| crystal | symmetry | case | theory | remark | result |
|---|---|---|---|---|---|
| LaY₂Fe₉ intermetallic | R3̄m | - | SCAN+rVV10 | - | D(E) averaged from about 0.4 eV below to about 0.4 eV above E_F 0.824 states/eV per atom; spin polarization ratio near the Fermi energy -55.02 %; maximum site-projected spin moment 2.563 Bohr magnetons |
| MgCd₅STe₅ | P3m1 | neutral S-on-Te antisite defect (site 3 of 5), 36-atom cell | DFT (LDA) | - | calculated largest gap near E_F 0.418 eV; calculated highest occupied to lowest unoccupied eigenvalue gap 0.418 eV |
| Ti₄Co₃ intermetallic | R3̄ | Nb incorporated on the Ti sublattice (next to 7 Co and 7 Ti), 1 in 16 | DFT-r2SCAN | doubtful: the cells may be in different spin or electronic states, so their differences needn't come from the stated change | D(E) averaged from about 0.4 eV below to about 0.4 eV above E_F 0.748 states/eV per atom; spin polarization ratio near the Fermi energy 44.65 %; total magnetization of the cell 10.1 Bohr magnetons |
| Pt₅Cu intermetallic | P4/mmm | (110) slab, 3.9 Å film | DFT-HSE06 | doubtful | D(E) averaged from about 0.2 eV below to about 0.2 eV above E_F 0.769 states/eV per atom |